{"compound": "Si(110), with one H on each top Si atom", "system": "etch step (*Si)(*SiH)2SiH + HF(g) → (*Si)(*SiH)SiHF + *SiH2 (HF breaking the Si-Si chain bond), 1.25 nm² cell", "method": "transition-state theory on rev-vdW-DF2//r²SCAN+rVV10", "remark": "r2SCAN+rVV10 missed its lab check on barriers", "log₁₀[r(1 Torr, 25 °C)/s⁻¹] for reaction from the gas phase (r per free site)": -23.1, "log₁₀[r(1 Torr, 250 °C)/s⁻¹] for reaction from the gas phase (r per free site)": -11.7, "log₁₀[r(1 Torr, 600 °C)/s⁻¹] for reaction from the gas phase (r per free site)": -5.5, "log₁₀[k(25 °C)/s⁻¹] for reaction from the adsorbed complex": -16.3}